When ordered MoGe0.5Si1.5 (P4/mmm, no. 123) is calculated with r2SCAN meta-GGA, the density of states within about 0.4 eV of the Fermi level is 0.115 states/eV per atom.

We ran BEEF-vdW on MgRh3Sr2 (R-3m, no. 166) (remark: doubtful: the average over energy may be far from the value at the Fermi level itself, and can even change the other way) and found that its density of states within about 0.4 eV of the Fermi level is 0.972 states/eV per atom.

When C2CrN4Nb4V (Cm, no. 8) (+1.5% equibiaxial strain in (100)) is calculated with r²SCAN+SOC, the density of states within about 0.4 eV of the Fermi level is 0.378 states/eV per atom, the energy relative to the unstrained cell is 9.681 meV/atom and the mean in-plane stress, positive in tension is 9.983 GPa.

We ran DFT-LDA on CaMg2Pt2 (I4/mmm, no. 139) and found that its density of states within about 0.4 eV of the Fermi level is 0.340 states/eV per atom.

When AlC2Ti2V (P3m1, no. 156) (lattice fixed to that of Ti2NbAlC2) is calculated with r2SCAN meta-GGA, the density of states within about 0.4 eV of the Fermi level is 0.378 states/eV per atom.

We ran DFT-LDA on Al2CaZn2 (Fmmm, no. 69) and found that its density of states within about 0.4 eV of the Fermi level is 0.345 states/eV per atom.

When HfV2Rh9 (P-3m1) (+1.6% biaxial strain in the (0001) plane, other dimensions held) is calculated with GGA-PBEsol, the density of states within about 0.4 eV of the Fermi level is 0.770 states/eV per atom, the energy relative to the unstrained cell is 14.08 meV/atom and the mean in-plane stress, positive in tension is 9.738 GPa.

When AuCa8Pd3 (P422, no. 89) is calculated with GGA-PBEsol, the density of states within about 0.4 eV of the Fermi level is 0.651 states/eV per atom, the shear modulus (Hill average) is 15.52 GPa, the Young's modulus (Hill average) is 41.23 GPa, the elastic constant C11 is 69.61 GPa, the elastic constant C12 is 29.98 GPa and the elastic constant C13 is 30.17 GPa.

We ran TM on S8Sn2WZr (C2/m, no. 12) and found that its density of states within about 0.4 eV of the Fermi level is 0.377 states/eV per atom.

We ran TM on FeMgO4 (Pnc2, no. 30) (lattice fixed to that of MgRuO4) and found that its density of states within about 0.4 eV of the Fermi level is 0.233 states/eV per atom, its spin polarisation near the Fermi level is 34.71 % and its largest spin moment on one atom is 2.032 μB.

We ran AM05 on Al3Ru6TaZr2 (Cmmm, no. 65) and found that its density of states within about 0.4 eV of the Fermi level is 0.470 states/eV per atom.

When InNbRu2 (I4/mmm, no. 139) is calculated with GGA-PBEsol, the density of states within about 0.4 eV of the Fermi level is 0.241 states/eV per atom and the highest zone-centre vibration of the computed cell is 236.7 cm⁻¹.

We ran BEEF-vdW on ordered Ta2.5Nb1.5Au (Amm2, no. 38) and found that its density of states within about 0.4 eV of the Fermi level is 0.991 states/eV per atom and its energy of mixing from Ta4Au and Nb4Au in the Fmmm structure is -5.480 meV/atom.

We ran SCAN+rVV10 on Hf2Ti2In (Immm) and found that its density of states within about 0.4 eV of the Fermi level is 1.000 states/eV per atom and its energy of mixing from Ti4In and Hf4In in the Immm structure is -0.671 meV/atom.

We ran GGA-PBEsol on AgAu5Ti2 (Cmmm, no. 65) and found that its density of states within about 0.4 eV of the Fermi level is 0.699 states/eV per atom, its shear modulus (Hill average) is 43.05 GPa, its Young's modulus (Hill average) is 119.0 GPa, its highest zone-centre vibration of the computed cell is 201.5 cm⁻¹, its Poisson's ratio (Hill average) is 0.382 and its longitudinal speed of sound in a polycrystal is 3.887 km/s.

We ran HSE06 hybrid DFT on CdI2-type NiTe2 and found that its density of states within about 0.4 eV of the Fermi level is 0.382 states/eV per atom.

We ran GGA-PBEsol on Ir2RhTa3Zr6 (Cmmm, no. 65) and found that its density of states within about 0.4 eV of the Fermi level is 0.898 states/eV per atom.

We ran HSE06 hybrid DFT on Ta6Cr2MoCo3 (Immm) and found that its density of states within about 0.4 eV of the Fermi level is 0.431 states/eV per atom, its spin polarisation near the Fermi level is 45.69 % and its largest spin moment on one atom is 1.774 μB.

When VGa (P21/m) is calculated with HSE06 hybrid DFT, the density of states within about 0.4 eV of the Fermi level is 0.356 states/eV per atom.

When ordered ReS0.75Se1.25 (P3m1, no. 156) is calculated with PBEsol+SOC, the density of states within about 0.4 eV of the Fermi level is 0.823 states/eV per atom.

When CNV2 (Amm2, no. 38) (lattice fixed to that of Ta2CN) is calculated with r2SCAN meta-GGA, the density of states within about 0.4 eV of the Fermi level is 0.564 states/eV per atom.

We ran SG4 on ZrNbWAl9 (Fmm2) and found that its density of states within about 0.4 eV of the Fermi level is 0.212 states/eV per atom.

When WMoCuAl9 (P312) is calculated with r2SCAN meta-GGA, the density of states within about 0.4 eV of the Fermi level is 0.448 states/eV per atom.

When Ta3TiSi8 (C222) is calculated with SCAN, the density of states within about 0.4 eV of the Fermi level is 0.291 states/eV per atom.